{"formula": "Fe₂PrBaSi₆", "sg": "P4mm", "xc": "r2SCAN meta-GGA", "formation enthalpy [eV atom⁻¹]": -0.26}